GGA-PBEsol run on α-Ta(001), 6.6 Å thick film finished: surface energy per unit area = 3.0 J m⁻² [measured: Ta (bcc, Im-3m): mean surface energy 2.9 J/m² (best value, extrapolated to 0 K)]
PET-OMat-S (machine-learned potential) run on Mg3Lu (Pm-3m), (111) surface, 13.0 Å film finished: surface energy per unit area = 0.8 J m⁻²